First-principles data

r2SCAN+rVV10 gives Al-doped m-Hf0.5Zr0.5O2 (P21/c), 6.25 cat% Al, with 1.56% compensating O vacancies (epitaxially strained to the (001) plane of the polar phase at 0% biaxial strain, in its own lowest-energy orientation, single Hf15Zr15Al2O63 SQS) (remark: not checked against measurements) an energy relative to the polar Pca21 film of -23.6 meV per formula unit.
DFT-r2SCAN predicts that Y-doped polar orthorhombic ZrO2 (Pca2₁) with Y on 6.25% of cation sites and charge-compensating vacancies on 1.56% of O sites (epitaxially strained to the (111) plane of the polar phase at +2% biaxial strain, in its own lowest-energy orientation, single Zr30Y2O63 SQS) (remark: not checked against measurements) has an energy relative to the polar Pca21 film of 0.0 meV per formula unit.
DFT-PBEsol predicts that non-polar orthorhombic (Pbcn) HfO2 with Ba on 3.12% of the cation sites and compensating vacancies on 1.56% of the O sites (clamped to the polar phase's (111) plane at +3% biaxial strain, in its own lowest orientation, one quasi-random Hf31BaO63 cell) (remark: not checked against measurements) has an energy relative to the polar Pca21 film of 26.6 meV per formula unit.
r2SCAN+rVV10 predicts that Ce-doped Pbcn Hf0.5Zr0.5O2 (6.25 cat.% Ce) (epitaxially strained to the (001) plane of the polar phase at -3% biaxial strain, in its own lowest-energy orientation, single Hf15Zr15Ce2O64 SQS) (remark: not checked against measurements) has an energy relative to the polar Pca21 film of 22.1 meV per formula unit.
DFT-r2SCAN predicts that P42/nmc tetragonal ZrO2, Gd on 6.25% of cation sites, compensating O vacancies on 1.56% of O sites (epitaxially strained to the (001) plane of the polar phase at 0% biaxial strain, in its own lowest-energy orientation, single Zr30Gd2O63 SQS) (remark: the same calculation in r2SCAN+rVV10 missed its lab check) has an energy relative to the polar Pca21 film of 11.6 meV per formula unit.
DFT-PBEsol predicts that P21/c HfO2 (on a (011) polar-phase template at -2% epitaxial strain, each phase in its own minimum-energy orientation) (remark: not checked against measurements) has an energy relative to the polar Pca21 film of -51.7 meV per formula unit.
DFT-PBEsol predicts that monoclinic ZrO2, space group P21/c, with Ge substituted on 6.25% of the cation sublattice (epitaxially strained to the (111) plane of the polar phase at -2% biaxial strain, in its own lowest-energy orientation, single Zr30Ge2O64 SQS) (remark: not checked against measurements; the monoclinic phase is strongly distorted) has an energy relative to the polar Pca21 film of -30.7 meV per formula unit.
r2SCAN+rVV10 predicts that tetragonal (P42/nmc) Hf0.5Zr0.5O2 with Ge on 6.25% of the cation sites (clamped to the polar phase's (001) plane at 0% biaxial strain, in its own lowest orientation, one quasi-random Hf15Zr15Ge2O64 cell) (remark: this method missed its lab check; the tetragonal cell is distorted, and is tetragonal only on average) has an energy relative to the polar Pca21 film of 4.8 meV per formula unit.